Task: estimate the DFT (LDA) result for Ca3Al in Fm-3m.
Answer: enthalpy of formation -0.06 eV/atom

Task: estimate the DFT (LDA) result for Ca1 Ge1 O2 Sn1 Sr5 in Amm2.
Answer: enthalpy of formation -1.68 eV/atom

Q: What does DFT (LDA) give for Sb1 Sc1 Se1 Te2 in P2_1/m?
A: The enthalpy of formation is -0.82 eV/atom.

Task: estimate the DFT-PBE result for Co4GeSi in P-6m2.
Answer: enthalpy of formation -0.21 eV/atom

Q: What does DFT-PBEsol give for Ca1 F1 H1 in F-43m?
A: The enthalpy of formation is -2.26 eV/atom.

Q: What does DFT-PBEsol give for Bi1 In6 Sb1 in P-6m2 (remark: doubtful: it includes the strain energy of another functional's geometry)?
A: The enthalpy of formation is 0.14 eV/atom.

Q: What does DFT-PBEsol give for Cd1 Er1 Y1 Zn1 in F-43m?
A: The enthalpy of formation is -0.37 eV/atom.

Task: estimate the DFT (r2SCAN) result for Zn7S6Se in Imm2.
Answer: enthalpy of formation -0.96 eV/atom

Q: What does SevenNet-l3i5 (machine-learned potential) give for Sr2ZrTiO6 in Pmm2?
A: The enthalpy of formation is -3.15 eV/atom.

Q: What does optB88-vdW give for F3 H1 Hg1 Mg1 in Cmcm?
A: The enthalpy of formation is -2.25 eV/atom.

Q: What does PBE+U give for EuAg5In in Pnma?
A: The enthalpy of formation is -0.20 eV/atom.

Task: estimate the vdW-DF result for C2 Nb1 Zr1 in P4/mmm.
Answer: enthalpy of formation -0.85 eV/atom

Task: estimate the optB88-vdW result for KPbCl3 in Pm-3m.
Answer: enthalpy of formation -1.69 eV/atom

Task: estimate the PBE+D3(BJ) result for Cl8 Sn1 Zr1 in P2.
Answer: enthalpy of formation -1.47 eV/atom

Q: What does PET-OMat-S (machine-learned potential) give for Au1 Ga1 Te2 in P-3m1?
A: The enthalpy of formation is -0.06 eV/atom.

Q: What does DFT-PBEsol give for ordered Ga0.5Al0.5N in P3m1?
A: The enthalpy of formation is -1.07 eV/atom.

Task: estimate the revPBE result for As1 Ga6 P4 Sb1 in Cm (remark: doubtful: it includes the strain energy of another functional's geometry).
Answer: enthalpy of formation -0.32 eV/atom

Q: What does DFT-PBE give for BaSrHfZrO6 in Pmmm?
A: The enthalpy of formation is -3.31 eV/atom.

Task: estimate the DFT-PBE result for Ag3 Li1 O2 in R-3m.
Answer: enthalpy of formation -0.53 eV/atom

Task: estimate the PBE+D3(BJ) result for W2Re2S7Se in P3m1.
Answer: enthalpy of formation -0.65 eV/atom

Task: estimate the BLYP result for Rh1 Ta2 in I4/mcm.
Answer: enthalpy of formation -0.31 eV/atom

Task: estimate the PBE+U result for EuLa2Te4 in I-42d.
Answer: enthalpy of formation -1.88 eV/atom

Q: What does MACE-MPA-0 (machine-learned potential) give for Al6 Nb1 Ta2 in C222?
A: The enthalpy of formation is -0.19 eV/atom.

Q: What does DFT-PBEsol give for Ge2 O8 Si1 W1 in P3 (remark: doubtful: it includes the strain energy of another functional's geometry)?
A: The enthalpy of formation is -1.90 eV/atom.

Q: What does WC give for Ge3 Ni2 Pt2 Si1 in Pm (remark: doubtful: it includes the strain energy of another functional's geometry)?
A: The enthalpy of formation is -0.49 eV/atom.

Q: What does MACE-MPA-0 (machine-learned potential) give for Al1 C1 Ta1 Ti1 in P-3m1 (P-3m1 order with 17% unlike pairs)?
A: The enthalpy of formation is -0.67 eV/atom.

Q: What does DFT-PBE give for a two-dimensional (2D) nanosheet of Ge1 Pb3 Se4?
A: The enthalpy of formation is -0.23 eV/atom.

Q: What does SevenNet-0 (machine-learned potential) give for Hf1 O4 Ta1 in P4/mmm?
A: The enthalpy of formation is -2.93 eV/atom.

Task: estimate the SCAN result for Bi1 Cl2 N2 Ta1 in Cmmm (remark: doubtful: it includes the strain energy of another functional's geometry).
Answer: enthalpy of formation -0.50 eV/atom

Q: What does DFT (LDA) give for Cl5 Re2 S4 in P1 (remark: doubtful: it includes the strain energy of another functional's geometry)?
A: The enthalpy of formation is -0.52 eV/atom.

Task: estimate the DFT (r2SCAN) result for C1 Mo1 O1 W1 in P3m1 (remark: doubtful: it includes the strain energy of another functional's geometry).
Answer: enthalpy of formation -0.35 eV/atom

Task: estimate the DFT (r2SCAN) result for Ca1 O6 Sr1 Ti2 in P4/mmm (remark: doubtful: it includes the strain energy of another functional's geometry).
Answer: enthalpy of formation -3.46 eV/atom